DFT results

Compound  Space group  Case  Functional  Remark  Result
one Re atom on suspended single-layer 1H-MoSe2 with one O substituting for Se on the upper side  -  where it lands from above  r2SCAN+rVV10  -  Bader charge of Re 0.59 e; Hirshfeld moment of Re 0.71 μB; net spin moment 1 μB; shortest Re-O distance 2.15 Å; shortest Re-Mo distance 2.23 Å; shortest Re-Se distance 2.34 Å
RuSi (ruthenium monosilicide)  Pm-3m  vacancy-mediated migration of Re, on Si's site, paired with a vacancy of Si  r²SCAN  -  Bader charge of Re (at the transition state) 0.05 e; magnetic moment of Re (at the transition state) 0 μB; relaxation volume (at the transition state) 2.2 Å³; shortest Re-Ru distance (at the transition state) 2.39 Å; shortest Re-Si distance (at the transition state) 2.45 Å
ZrSi2 (zirconium disilicide)  Cmcm  substitutional Re on the Zr site  r²SCAN  -  Bader charge of Re -0.42 e; magnetic moment of Re 0 μB; relaxation volume -8.5 Å³; shortest Re-Si distance 2.55 Å
Re at an W site in a-W4N  -  mean over sites  r²SCAN  a learned potential made the glass  Bader charge of Re -0.46 e; Bader volume of Re 17.6 Å³; magnetic moment of Re 0 μB; distance from Re to its nearest atom 2.35 Å